DFT results

MACE-MPA-0 (machine-learned potential) gives substitutional aluminum on the cobalt site in CoPd₃Si₄ [#6] (substitution level 1/4) a substitution energy of 1.37 eV.
HSE06 hybrid DFT predicts that substitutional lead on the aluminum site in Ba₂Al [#139] (substitution level 1/9) has a substitution energy of -1.12 eV.
DFT-LDA gives substitutional zinc on the gallium site (next to 1 P and 3 Sb) in Ga₄Al₂P₃Sb₃ [#6] (substitution level 1/8) (remark: doubtful: it includes the strain energy of another functional's geometry) a substitution energy of 0.36 eV.
OFR2 gives Li substituting for Nb in Nb3S4 [P63/m] (1 in 12) (remark: doubtful: it includes the strain energy of another functional's geometry) a substitution energy of 0.42 eV.
r2SCAN+SOC gives Ge substituting for Sn in BaAu2AlSn [Cmme] (1 in 6) (remark: doubtful: it includes the strain energy of another functional's geometry) a substitution energy of 0.43 eV.
GGA-PBEsol predicts that substitutional phosphorus on the carbon site (site 5 of 6) in HfTa₂Nb₃C₆ [#156] (substitution level 1/24) (remark: doubtful) has a substitution energy of 1.25 eV.
SevenNet-0 (machine-learned potential) predicts that substitutional manganese on the tin site in Pd₅SnSe [#123] (substitution level 1/4) has a substitution energy of 1.08 eV.
OFR2 gives Ti substituting for Cu in CuBC4N4 [P-43m] (1 in 4) (remark: doubtful: it includes the strain energy of another functional's geometry) a substitution energy of -0.39 eV.
r2SCAN+SOC predicts that substitutional selenium on the phosphorus site in ScZr₂P [#63] (substitution level 1/6) (remark: doubtful: it includes the strain energy of another functional's geometry) has a substitution energy of 0.32 eV.
r2SCAN meta-GGA predicts that substitutional nickel on the platinum site in BaPtP₂ [#10] (substitution level 1/8) has a substitution energy of 1.00 eV.
PET-OMat-S (machine-learned potential) predicts that substitutional copper on the nickel site (site 2 of 4) in RhCo₅Ni₄ [#1] (substitution level 1/12) has a substitution energy of 0.33 eV.
GGA-PBEsol gives substitutional silver on the tantalum site in hexagonal TaB₂ (substitution level 1/24) (remark: doubtful) a substitution energy of 4.22 eV.
HSE06 hybrid DFT predicts that substitutional gold on the platinum site in Ba₄PtPd₂ [#122] (substitution level 1/4) has a substitution energy of 0.37 eV.
r2SCAN+D3(BJ) predicts that substitutional tin on the indium site (4-fold site) in In₂Te₃ [#1] (substitution level 1/14) has a substitution energy of 0.69 eV.
GGA-PBEsol predicts that substitutional yttrium on the indium site in In₆GaN₇ [#148] (substitution level 1/12) has a substitution energy of -4.19 eV.
MACE-MPA-0 (machine-learned potential) gives substitutional niobium on the copper site (site 2 of 2) in Cu₂ZnGeTe₄ [#82] (substitution level 1/8) a substitution energy of 1.04 eV.
r2SCAN meta-GGA gives substitutional silicon on the aluminum site in RhCuAl₂ [#225] (substitution level 1/16) a substitution energy of 0.85 eV.
GGA-PBEsol gives substitutional carbon on the oxygen site (site 1 of 2) in trirutile ZnTa₂O₆ (substitution level 1/24) a substitution energy of 8.50 eV.
r2SCAN+rVV10 predicts that substitutional silver on the gold site (4-fold site) in BaAu₃Ge [#12] (substitution level 1/18) has a substitution energy of 0.27 eV.
GGA-PBEsol predicts that a substitutional zirconium impurity in Ag (substitution level 1/27) (remark: doubtful) has a substitution energy of 0.30 eV.
HSE06 hybrid DFT gives substitutional antimony on the tellurium site (next to 3 Cd and 1 Mg) in ordered Mg₀.₂₅Cd₀.₇₅S₀.₇₅Te₀.₂₅ [#8] (substitution level 1/4) (remark: doubtful: it includes the strain energy of another functional's geometry) a substitution energy of 1.92 eV.
r2SCAN+SOC predicts that substitutional hafnium on the zirconium site in ZrNi₃Ge₂ [#194] (substitution level 1/6) has a substitution energy of 0.35 eV.
HSE06 hybrid DFT predicts that Li substituting for Ag (site 7 of 8) in AuAg8In3 [P3m1] (1 in 32) has a substitution energy of -0.55 eV.
MACE-MPA-0 (machine-learned potential) predicts that substitutional copper on the platinum site (next to 4 Co and 8 Fe) in Fe₄CoPt₃ [#12] (substitution level 1/12) has a substitution energy of 0.97 eV.
SevenNet-0 (machine-learned potential) predicts that substitutional cobalt on the ruthenium site in CaRu₂Ga₃ [#63] (substitution level 1/8) has a substitution energy of 0.26 eV.
MS-B86bl predicts that a substitutional cadmium impurity in face-centered cubic Co (substitution level 1/27) (remark: doubtful: it includes the strain energy of another functional's geometry) has a substitution energy of 1.63 eV.
PET-OMAD-S (machine-learned potential) predicts that substitutional cadmium on the indium site in ordered In₀.₂₅Ga₀.₂₅Al₀.₅Sb [#82] (substitution level 1/5) has a substitution energy of 0.42 eV.
HSE06 hybrid DFT gives substitutional palladium on the aluminum site (next to 9 Al and 3 Mn) in rhombohedral Mn₅Al₈ (substitution level 1/16) a substitution energy of -2.25 eV.
MACE-MPA-0 (machine-learned potential) gives substitutional iron on the cobalt site (site 3 of 3) in RuCoAl₂ [#99] (substitution level 1/12) a substitution energy of 0.58 eV.
AM05 gives substitutional magnesium on the tungsten site in Ba₃W₂O₉ [#167] (substitution level 1/4) (remark: doubtful: it includes the strain energy of another functional's geometry) a substitution energy of 9.22 eV.
GGA-PBEsol gives substitutional chlorine on the selenium site in ordered PbS₀.₁₂₅Se₀.₃₇₅Te₀.₅ [#166] (substitution level 1/6) a substitution energy of -0.22 eV.
GAM gives substitutional chlorine on the selenium site in a sheet of PtTa₂S₄Se₂ (substitution level 1/10) (remark: doubtful: it includes the strain energy of another functional's geometry) a substitution energy of -0.30 eV.